Computed values

RPA, on RPBE's structures run on epsilon1-Cu3Ge, (001)-oriented surface, sites: 1 finished: adsorption energy ΔE_ads of S at the random-phase approximation (RPA) level = -1.14 eV